Within LAK on r2SCAN geometries, an O atom (bonded to 2 In and 2 Zn; 3.19 Å from the defect) at an O vacancy holding one H (charge -1; as H on metal; the missing O was bonded to 2 In and 2 Zn; nearest metals Zn at 2.1 Å, In at 2.2 Å, In at 2.3 Å, Zn at 2.3 Å and Ga at 3.4 Å) in InGaZnO<sub>4</sub> (amorphous, low density, 5.24 g/cm³) (remark: such values missed their lab check; a learned potential made the glass; it may ionize in a larger cell; metals trap two of the electrons, and in HSE06 such forms are almost never as stable as charge +1; the sign means little, as η is near 1) is found to have a C_Q (e²qQ/h) of ¹⁷O of 1.70 MHz.